DFT results

CaSnO₃/Ba₀.₅Pb₀.₅SnO₃ heterostructure, (001) orientation, at the in-plane lattice constant of KTaO₃ | a dielectric-dependent hybrid + SOC | valence band offset of CaSnO₃ with respect to Ba₀.₅Pb₀.₅SnO₃ -0.927 eV | calculated E_g(CaSnO₃) 4.83 eV | calculated E_g(Ba₀.₅Pb₀.₅SnO₃) 3.16 eV
InSe on ZnPS3 | r2SCAN+rVV10 with HSE06 band edges | conduction band offset of InSe with respect to ZnPS₃ -0.737 eV
orthorhombic NiSi(111) covered by hexagonal TaS₂(0001) | r2SCAN+rVV10 | work per unit area to separate the interface into two free surfaces 1.73 J/m² | shortest nearest-neighbor distance across the interface 2.09 Å | Φ(TaS₂) − Φ(NiSi) 1.58 eV
Im-3m Mo(100) on Cmce Ba2PdF6(100) | r2SCAN+rVV10 with HSE06 band edges (remark: this method failed a lab check: a barrier's change between two metals on one substrate) | Schottky barrier height for electrons 1.19 eV | Schottky barrier height for holes 2.83 eV
Li in Cu at 600 K | DFT (r2SCAN) | free energy of solute segregation to grain boundaries -0.236 eV | E_seg at the most stable site -0.238 eV | misfit volume ΔV 0.374 Å^3
InSb/AlSb on In0.375Al0.625Sb(110) | HSE06 + SOC | conduction band offset of AlSb with respect to InSb 0.606 eV | calculated E_g(AlSb) 1.36 eV
tetragonal LaSF(001) covered by tetragonal BiOBr(001), coincidence cell 3 | r2SCAN+rVV10 | work per unit area to separate the interface into two free surfaces 0.217 J/m² | shortest nearest-neighbor distance across the interface 3.47 Å | interface dipole Δ -0.186 eV
YOs₄Si₂ (P4₂/mnm, tetragonal) | DFT (r2SCAN) | V/N 16 Å³/atom
ZrS2 on MoTeSe | r2SCAN+rVV10 with HSE06 band edges | conduction band offset of ZrS₂ with respect to MoTeSe -0.745 eV
cubic Mg₂Si(110) on top of cubic CsBr(110), coincidence cell 2 | r2SCAN+rVV10 with HSE06 band edges | valence band offset of Mg₂Si with respect to CsBr 3.99 eV | conduction band offset of Mg₂Si with respect to CsBr -1.03 eV
Nb₃BeC (Cmcm, orthorhombic) | DFT (r2SCAN) | magnetic moment 0.0 Bohr magnetons per atom
tetragonal ZrO₂(001) on top of orthorhombic Y₃TaO₇(010), coincidence cell 2 | r2SCAN+rVV10 with HSE06 band edges | valence band offset of ZrO₂ with respect to Y₃TaO₇ -1.75 eV | conduction band offset of ZrO₂ with respect to Y₃TaO₇ -1.12 eV
pyrite-type SiN₂ | DFT (r2SCAN) | G 369 GPa | tensile modulus 820 GPa
cubic PbSe(110) covered by cubic InAs(110) | r2SCAN+rVV10 | work per unit area to separate the interface into two free surfaces 0.915 J/m² | shortest nearest-neighbor distance across the interface 2.71 Å | interface dipole Δ 0.370 eV
4H SiC(0001)B on C2/m MnPS3(001), fit 2 | r2SCAN+rVV10 with HSE06 band edges | valence band offset of SiC with respect to MnPS₃ 2.01 eV | conduction band offset of SiC with respect to MnPS₃ 2.17 eV
CaCo2O4 (P21/m) | DFT (r2SCAN) | magnetic moment 0.0 Bohr magnetons per atom
SrO-terminated SrTiO₃(001) (cubic perovskite structure)–Pt₃Sn(111) interface | r2SCAN+rVV10 (remark: this method failed a lab check: a work of adhesion's change between two substrates) | reversible work per unit area to separate the interface into two free surfaces 1.06 J/m² | work of adhesion (capped at twice the metal surface energy) 1.06 J/m² | Young's contact angle 112 deg
Ti₂Ni₈IrPtAl₄ (P4/mmm, tetragonal) | DFT-PBEsol | magnetic moment 0.0 Bohr magnetons per atom
In₀.₁₂₅Ga₀.₈₇₅As₀.₁₈₇₅Sb₀.₈₁₂₅/In₀.₂₅Al₀.₁₈₇₅Ga₀.₅₆₂₅As₀.₂₅Sb₀.₇₅ heterostructure, (001) orientation, at the in-plane lattice constant of GaSb | HSE06 + SOC | conduction band offset of In₀.₂₅Al₀.₁₈₇₅Ga₀.₅₆₂₅As₀.₂₅Sb₀.₇₅ with respect to In₀.₁₂₅Ga₀.₈₇₅As₀.₁₈₇₅Sb₀.₈₁₂₅ 0.159 eV | valence band offset of In₀.₁₂₅Ga₀.₈₇₅As₀.₁₈₇₅Sb₀.₈₁₂₅ with respect to In₀.₂₅Al₀.₁₈₇₅Ga₀.₅₆₂₅As₀.₂₅Sb₀.₇₅ 0.118 eV | calculated E_g(In₀.₁₂₅Ga₀.₈₇₅As₀.₁₈₇₅Sb₀.₈₁₂₅) 0.355 eV | calculated E_g(In₀.₂₅Al₀.₁₈₇₅Ga₀.₅₆₂₅As₀.₂₅Sb₀.₇₅) 0.632 eV
monoclinic K₂PaF₇(111̄) covered by tetragonal CaHCl(001) | r2SCAN+rVV10 | work per unit area to separate the interface into two free surfaces 0.202 J/m² | shortest nearest-neighbor distance across the interface 2.45 Å | interface dipole Δ 0.737 eV
Fm-3m LiCl(100) on Fm-3m KF(100) | r2SCAN+rVV10 | work per unit area to separate the interface into two free surfaces 0.381 J/m² | shortest nearest-neighbor distance across the interface 2.57 Å | interface dipole Δ 2.44 eV
cubic CaF₂(111) on top of GaSe(0001) (P6₃/mmc) | r2SCAN+rVV10 with HSE06 band edges | valence band offset of CaF₂ with respect to GaSe -4.06 eV | conduction band offset of CaF₂ with respect to GaSe 3.64 eV
cubic MgS(100) covered by tetragonal In(001) | r2SCAN+rVV10 (remark: this method failed a lab check: work of separation) | work per unit area to separate the interface into two free surfaces 0.413 J/m²
InAlAs (In content 75%)/AlAsSb (Sb content 25%) heterostructure, (001) orientation, at the in-plane lattice constant of InP | HSE06 + SOC | conduction band offset of AlAs₀.₇₅Sb₀.₂₅ with respect to In₀.₇₅Al₀.₂₅As 0.537 eV | valence band offset of In₀.₇₅Al₀.₂₅As with respect to AlAs₀.₇₅Sb₀.₂₅ 0.0837 eV | calculated E_g(In₀.₇₅Al₀.₂₅As) 0.878 eV | calculated E_g(AlAs₀.₇₅Sb₀.₂₅) 1.50 eV